Simulation summary

| formula | space group | method | result | observed |
|---|---|---|---|---|
| BaLa2(TeO6)(O2) | P-1 | r2SCAN shifted to the HSE06 gap | refractive index at long wavelengths 1.78; electronic permittivity 3.15; refractive index at 589 nm 1.80; birefringence at long wavelengths 0.062; birefringence at 589 nm 0.065; Abbe number 45 | - |
| Bi1 Sb4 Y5 | #166 | hybrid DFT (HSE06) | calculated band gap with spin-orbit coupling 0.00 eV | - |
| C$_{4}$H$_{14}$F$_{4}$N$_{2}$O$_{2}$V | #2 | r2SCAN+rVV10 | electron density of states mass 6.9 m_e; effective density of conduction states at 300 K 4.6e+20 per cm³; distance to the next conduction band of its spin 0.02 eV; distance to the conduction bottom of the other spin 0.70 eV; hole density of states mass 24 m_e; effective density of valence states at 300 K 2.9e+21 per cm³ | - |
| Ag3 Ca2 Ga2 | #12 | DFT (r2SCAN) | states at the Fermi level per eV per atom of its element (Ca 3d) 0.39; states at the Fermi level per eV per atom of its element (Ag 4d) 0.057; states at the Fermi level per eV per atom of its element (Ga 4s) 0.029; states at the Fermi level per eV per atom of its element (Ga 4p) 0.73 | - |
| C2 Co1 Np1 | #38 | DFT (r2SCAN) | states at the Fermi level per eV per atom of its element (Np 6d) 0.099; states at the Fermi level per eV per atom of its element (Np 5f) 0.82; states at the Fermi level per eV per atom of its element (Co 3d) 0.50; states at the Fermi level per eV per atom of its element (C 2p) 0.065 | - |
| Ca1 Ga2 P2 | #166 | DFT (r2SCAN) | mean Bader charge (Ca) 1.43 e; mean Bader charge (Ga) 0.63 e; mean Bader charge (P) -1.35 e | - |
| C15 LuRh$_{2}$ | #227 | DFT (r2SCAN) | nearest neighbours (Rh–Rh) 2.62 Å; nearest neighbours (Lu–Rh) 3.07 Å | - |
| TaNb5C4 | C2/m | DFT (r2SCAN) | colour CIELAB (L*) 77; colour CIELAB (a*) 0.00; colour CIELAB (b*) 4; colour CIELAB (C*) 4 | - |
| O8 Pd4 Sr1 | #166 | DFT (r2SCAN) | volume 15.2 Å³ per atom | - |
| CeHg3Se2F6 | C2/m | DFT (r2SCAN) | r2SCAN gap without the coupling 1.44 eV | - |
| silver aluminate | #194 | GW (G0W0@r2SCAN) | calculated band gap 2.94 eV | AgAlO2 (orthorhombic β, Pna21): band gap = 2.95 eV |
| Cl12 Fr4 In1 Sb1 | #123 | r2SCAN+rVV10 | volume 31.5 Å³ per atom | - |
| Cr1 Si3 Ta4 | #140 | DFT (r2SCAN) | quadrupole coupling size (Cr) 10.1 MHz; highest NQR line (Cr) 5.07 MHz | - |
| Ba4 Cu6 Ni1 O15 Y2 | #8 | r2SCAN+U | elastic constant (C11) 256 GPa; elastic constant (C12) 115 GPa; elastic constant (C13) 73.9 GPa; elastic constant (C22) 220 GPa; elastic constant (C23) 59.6 GPa; elastic constant (C33) 177 GPa | - |
| Ca3 Ga1 Mg1 | #221 | DFT (r2SCAN) | reflectance (450 nm) 50 %; reflectance (550 nm) 51 %; reflectance (633 nm) 63 %; reflectance (650 nm) 67 % | - |
| Mo3 Nb1 Ta1 W1 | #11 | DFT (r2SCAN) | interband ε2 (0.5 eV) 61; interband ε2 (0.75 eV) 40; interband ε2 (1 eV) 35; interband ε2 (1.25 eV) 34; interband ε2 (1.5 eV) 32; interband ε2 (2 eV) 26 | - |
| Bi1 Ca2 Cd1 Sb1 | #36 | r2SCAN+rVV10 shifted to the HSE06 gap | refractive index at 589 nm (along a) 4.54; refractive index at 589 nm (along b) 4.68; refractive index at 589 nm (along c) 4.23 | - |
| SrRhAs2 | Cmcm | DFT (r2SCAN) | unscreened plasma energy of free electrons 4.07 eV; least unscreened plasma energy over polarisations 2.32 eV; lowest plasmon 15.12 eV; sunlight absorbed by an opaque piece 45 %; daylight through a 10 nm film 36 %; width of hyperbolic range 0.00 eV | - |
| Ba3 Ge1 O5 | #160 | DFT (r2SCAN) | gap slope with pressure 7.3 meV/GPa; calculated gap slope with log volume -0.54 eV; calculated least direct gap slope with log volume -0.54 eV; hydrostatic bulk modulus 73.3 GPa | - |
| Rh4 Si2 Zn1 | #123 | DFT (r2SCAN) | shear modulus 99.3 GPa; Young's modulus 260 GPa; Poisson ratio 0.31; density 9.37 g/cm³; hydrostatic bulk modulus 229 GPa; universal anisotropy index 0.26 | - |
| Al2 Au3 Pd4 | #12 | DFT (r2SCAN) | states at the Fermi level per eV per atom of its element (Pd 4d) 0.23; states at the Fermi level per eV per atom of its element (Au 5d) 0.097; states at the Fermi level per eV per atom of its element (Al 3p) 0.34 | - |
| Ba1 Ni3 Zn2 | #191 | DFT (r2SCAN) | colour CIELAB (L*) 78; colour CIELAB (a*) 4; colour CIELAB (b*) 6; colour CIELAB (C*) 7 | - |
| Hf1 Pt7 | #139 | DFT (r2SCAN) | electrons per atom (filled shells, Hf 5d) 2.9; band centre from the Fermi level (filled shells, Hf 5d) -4.02 eV; electrons per atom (filled shells, Pt 5d) 8.9; band centre from the Fermi level (filled shells, Pt 5d) -3.49 eV | - |
| Rb3PbSn2Cl9 | P-3m1 | r2SCAN+rVV10 | band centre from the valence band top (filled shells, Sn 5s) -5.83 eV; electrons per atom (filled shells, Sn 5p) 1.4; electrons per atom (filled shells, Cl 3p) 5.6; band centre from the valence band top (filled shells, Cl 3p) -4.09 eV | - |
| Li2PbSiSe3S | Cm | DFT (r2SCAN) | energy above hull 14 meV/atom; cohesive energy 3.62 eV/atom; density 4.69 g/cm³; formation energy with spin-orbit coupling -0.941 eV/atom | - |
| Cl3 Eu2 O1 | #12 | DFT (r2SCAN) | states at the Fermi level per eV per atom of its element (Eu 5d) 0.063; states at the Fermi level per eV per atom of its element (Eu 4f) 4.44; states at the Fermi level per eV per atom of its element (O 2p) 0.20; states at the Fermi level per eV per atom of its element (Cl 3p) 0.069 | - |
| ZrPt2Zn3 | P6/mmm | DFT (r2SCAN) | nearest neighbours (Zn–Zn) 2.53 Å; nearest neighbours (Pt–Zn) 2.61 Å; nearest neighbours (Zr–Pt) 2.93 Å | - |
| Ge3 Ta3 Ti2 | #193 | DFT (r2SCAN) | states at Fermi level with spin-orbit coupling 0.73 per eV per atom | - |
| Hf1 Mg1 Pt2 | #123 | DFT (r2SCAN) | states at Fermi level with spin-orbit coupling 0.45 per eV per atom; cohesive energy with spin-orbit coupling 5.50 eV/atom | - |
| Ga1 La2 Rh4 Si3 | #115 | DFT (r2SCAN) | unscreened plasma energy of free electrons 3.79 eV; least unscreened plasma energy over polarisations 2.05 eV; lowest plasmon 15.19 eV; plasmonic quality −ε1/ε2 at 633 nm 0.14; sunlight absorbed by an opaque piece 42 %; daylight through a 10 nm film 34 % | - |
| Ni1 Pt1 Ta1 V1 | #47 | DFT (r2SCAN) | states at the Fermi level 0.68 per eV per atom | - |
| Ac1 Cr2 La1 O8 | #119 | hybrid DFT (HSE06) | sizes of the largest moments within atomic spheres (Cr) 0.77 μB | - |